Q: What does DFT (PBEsol) give for Cd-doped m-Hf0.5Zr0.5O2 (P21/c), 6.25 cat% Cd, with 3.12% compensating O vacancies (stress-free, one quasi-random Hf15Zr15Cd2O62 cell) (remark: not checked against measurements)?
A: The computed E_gap (counting any defect levels) is 3.5 eV.

Q: What does HISS give for the F-for-O substitution in amorphous Ga-Zn oxide with 5 Ga to every 1 Zn (at an O site originally bonded to Ga at 1.87 Å, Ga at 1.93 Å, Ga at 1.95 Å) (remark: a learned potential made the glass; not checked against measurements; one site in one model; includes a lasting rearrangement of the glass)?
A: The E_CBM - E(-/+) is 0.32 eV.

Q: What does r2SCAN+rVV10 give for a free-standing (010) film of 8 cation layers cut from polar orthorhombic (Pca21) HfO2 (polar axis c, in-plane lattice relaxed, with areas as cut, bare) (remark: not checked against measurements)?
A: The layer-averaged bond length for cation layer 1 (layer 1 outermost, both faces averaged) is 2.075 angstrom, the layer-averaged bond length for cation layer 2 (layer 1 outermost, both faces averaged) is 2.128 angstrom, the layer-averaged bond length for cation layer 3 (layer 1 outermost, both faces averaged) is 2.136 angstrom and the layer-averaged bond length for cation layer 4 (layer 1 outermost, both faces averaged) is 2.132 angstrom.

Q: What does DFT (PBEsol) give for wurtzite-structure ZnO with 50% of its cation sites occupied by Mg ((0001) film at +3% biaxial strain, one quasi-random Zn24Mg24O48 cell) (remark: not checked against measurements)?
A: The lattice parameter a is 3.352 angstrom and the cell length c is 4.932 angstrom.

Q: What does ωB97X-D3(BJ) give for gaseous RuO2F2 (name: difluorodioxoruthenium)?
A: The distance between the central Ru atom and a coordinating O atom is 1.635 angstrom, the distance between the central Ru atom and a coordinating F atom is 1.844 angstrom, the θ(F–Ru–F) is 86 °, the min ∠F-Ru-O is 109 °, the θ_max(F–Ru–O) is 110 ° and the θ(O–Ru–O) is 126 °.

Q: What does r2SCAN+rVV10 give for an O atom (bonded to C, and to Ir of the surface) of intact adsorbed acetic acid on bare Ir(111) slab (coverage 0.98 per nm²)?
A: The bond distance R(O–C) is 1.24 angstrom, the oxygen–iridium bond distance to the surface is 2.14 angstrom and the height along the surface normal, measured from the adsorbate-free slab's topmost heavy atom is 2.2 angstrom.

Q: What does scalar-relativistic MP2 give for an isolated neutral Al–Nb atom pair (lowest electronic state found, head-on collision, by centre-of-mass energy) (remark: not checked against measurements; less sure, as one determinant describes the pair poorly)?
A: The closest-approach distance at 1 eV is 1.901 angstrom, the closest-approach distance at 3 eV is 1.763 angstrom, the closest-approach distance at 10 eV is 1.540 angstrom, the closest-approach distance at 300 eV is 0.739 angstrom and the closest-approach distance at 1000 eV is 0.510 angstrom.

Q: What does ωB97M(2)//PBE0-D3(BJ) give for the gas-phase reaction InCl2(OEt) → InCl2(OH) + C2H4 (remark: not checked against measurements)?
A: The ΔH‡ (298 K), one step is 252.2 kJ/mol.

Task: estimate the PBE0-D3(BJ) result for the gas-phase reaction GaI3 + HF → GaFI2 + HI.
Answer: reaction enthalpy at 298 K 53.9 kJ/mol and entropy of reaction at 298 K and 1 bar 17 J/(mol K)

Task: estimate the transition-state theory on optB88-vdW//r2SCAN+rVV10 result for Hf(NO3)4 adsorbed on a full inhibitor layer of (dimethylamino)trimethylsilane (bound by SiMe3(NMe2) + H* → SiC3H9* + C2H7N; 2.8 per nm²) on a-SiO2 (4.1 OH/nm²) (1.45 nm² cell, gas at 10 Pa) (remark: not checked against measurements; one patch of a glass that a learned potential made; the slab has a lower form; with estimated vibrations).
Answer: lg θeq for molecular adsorption at 250 °C, with no reactions considered -5.8

Task: estimate the HSE06 hybrid DFT result for phosphorus substituting for silicon (P_Si) in β-Si3N4 (#176) (charge -2, spin 1/2, about C1 symmetry, nucleus: Si with 4 N at 1.72 to 1.74 Å, 5.18 Å from the atom with the most spin) (remark: this charge is never the stable one).
Answer: ∫(ρ↑ − ρ↓) dV over the atom's Voronoi cell 0.001 electrons, spin-up minus spin-down s occupation in the atom's PAW sphere 0.001 electrons and p-orbital spin population in the atom's PAW sphere 0.001 electrons

Task: estimate the LAK result for NbO (Pm-3m) (r2SCAN structure).
Answer: G/A (ballistic) across (001) 0.656 ×10¹⁵ S/m², G/A (ballistic) across (110) 0.639 ×10¹⁵ S/m² and G/A (ballistic) across (111) 0.620 ×10¹⁵ S/m²